First-principles data

transition-state theory on rev-vdW-DF2//r²SCAN+rVV10 run on amorphous Si3N4, surface groups: 4.3 NH2/nm² + 4.3 NH/nm², MoCl5 adsorbed on a full inhibitor layer of 1,2,4-triazole (bound by triazole + NH2* → C2H2N3* + NH3; 3.4 per nm²), less one molecule per cell,, 1.16 nm² cell, gas at 10 Pa (remark: not checked against measurements; one patch of a glass that a learned potential made; the slab has a lower form; with estimated vibrations) finished: log10 of the equilibrium fractional coverage by the intact molecule, ignoring reactions (400 °C) = -3.2
transition-state theory on optB88-vdW//r²SCAN+rVV10 run on amorphous Al2O3 with 7.2 OH/nm², Mo(CO)6 adsorbed on a full inhibitor layer of (dimethylamino)dimethyl(octyl)silane (bound by SiMe2(nOct)(NMe2) + H* → SiC10H23* + C2H7N; 2.7 per nm²), 1.11 nm² cell, gas at 10 Pa (remark: not checked against measurements; one patch of a glass that a learned potential made; the slab has a lower form; with estimated vibrations) finished: log10 of the equilibrium fractional coverage by the intact molecule, ignoring reactions (250 °C) = -3.2
transition-state theory on rev-vdW-DF2//r²SCAN+rVV10 run on (2×1)-reconstructed Si0.5Ge0.5(100) with each dimer atom capped by one H, methylsilane adsorbed, 1.22 nm² cell, gas at 10 Pa (remark: not checked against measurements; one random arrangement of the alloy) finished: log10 of the equilibrium fractional coverage by the intact molecule, ignoring reactions (250 °C) = -9.0
transition-state theory on optB88-vdW//r²SCAN+rVV10 run on bare TiN(100), (benzene)(1,3-cyclohexadiene)ruthenium adsorbed on a full inhibitor layer of butanethiol (bound by BuSH → C4H9S* + ½ H2; 5.6 per nm²), 1.78 nm² cell, gas at 10 Pa (remark: not checked against measurements; its electronic state is in doubt; the reference layer relaxed to a lower form; with estimated vibrations) finished: log10 of the equilibrium fractional coverage by the intact molecule, ignoring reactions (250 °C) = -9.0
transition-state theory on r²SCAN+rVV10 run on amorphous Ta2O5 with 4.7 OH/nm², MoCl5 adsorbed on a full inhibitor layer of (dimethylamino)trimethylsilane (bound by SiMe3(NMe2) + H* → SiC3H9* + C2H7N; 3.9 per nm²), less one molecule per cell,, 1.27 nm² cell, gas at 10 Pa (remark: not checked against measurements; one patch of a glass that a learned potential made; the slab has a lower form; with estimated vibrations) finished: log10 of the equilibrium fractional coverage by the intact molecule, ignoring reactions (400 °C) = -9.7
transition-state theory on optB88-vdW//r²SCAN+rVV10 run on methylated amorphous SiO2 (a model of SiOCH), with 2.8 Si-CH3 and 1.4 OH per nm², tetrakis(dimethylamido)hafnium adsorbed, 1.45 nm² cell, gas at 10 Pa (remark: not checked against measurements; one patch of a glass that a learned potential made; the slab may have a lower form) finished: log10 of the equilibrium fractional coverage by the intact molecule, ignoring reactions (250 °C) = -6.5
transition-state theory on rev-vdW-DF2//r²SCAN+rVV10 run on Ru(0001) surface covered by disordered RuO2 with 3.8 OH/nm² (Ru native-oxide model), tricarbonyl(trimethylenemethane)ruthenium adsorbed on a full inhibitor layer of bis(dimethylamino)dimethylsilane (bound by SiMe2(NMe2)2 + H* → SiC4H12N* + C2H7N; 1.9 per nm²), 1.57 nm² cell, gas at 10 Pa (remark: not checked against measurements; its electronic state is in doubt; one patch of a glass that a learned potential made; with estimated vibrations) finished: log10 of the equilibrium fractional coverage by the intact molecule, ignoring reactions (250 °C) = -10.0
transition-state theory on r²SCAN+rVV10 run on bare Cu(111), tetrakis(ethylmethylamido)hafnium adsorbed on a full inhibitor layer of butanethiol (bound by BuSH → C4H9S* + ½ H2; 6.1 per nm²), 1.48 nm² cell, gas at 10 Pa (remark: not checked against measurements; with estimated vibrations) finished: log10 of the equilibrium fractional coverage by the intact molecule, ignoring reactions (250 °C) = -11.9
transition-state theory on rev-vdW-DF2//r²SCAN+rVV10 run on clean Mo(110) surface, MoO2Cl2 adsorbed on a full inhibitor layer of trichloro(propyl)silane (bound by Si(nPr)Cl3 → SiC3H7* + 3 Cl*; 2.0 per nm²), 1.54 nm² cell, gas at 10 Pa (remark: not checked against measurements; it binds more strongly between the inhibitors; rates may be too high at low temperature; with estimated vibrations) finished: log10 of the equilibrium fractional coverage by the intact molecule, ignoring reactions (400 °C) = -9.5
transition-state theory on optB88-vdW//r²SCAN+rVV10 run on 2×1-reconstructed Si(100) with both atoms of each dimer terminated by one H apiece, Mo(CO)6 adsorbed, 1.18 nm² cell, gas at 10 Pa (remark: not checked against measurements) finished: log10 of the equilibrium fractional coverage by the intact molecule, ignoring reactions (250 °C) = -8.4
transition-state theory on r²SCAN+rVV10 run on clean Ru(0001) surface, H2 adsorbed on a full inhibitor layer of methanesulfonic acid (bound by MeSO3H → CH3SO3* + ½ H2; 5.7 per nm²), 1.57 nm² cell, gas at 10 Pa (remark: this method missed its lab check on layers' densities and losses; the reference surface relaxed to a lower form) finished: log10 of the equilibrium fractional coverage by the intact molecule, ignoring reactions (250 °C) = -3.1
transition-state theory on optB88-vdW//r²SCAN+rVV10 run on wurtzite CoO(0001) with 5.7 bridging OH per nm² (a model of cobalt's native oxide), H2 adsorbed on a full inhibitor layer of acetic acid (bound by AcOH + OH* → C2H3O2* + H2O; 5.7 per nm²), 1.40 nm² cell, gas at 10 Pa (remark: r2SCAN+rVV10 missed its lab check on layers' densities and losses; this method nearly closes the oxide's gap) finished: log10 of the equilibrium fractional coverage by the intact molecule, ignoring reactions (250 °C) = -8.1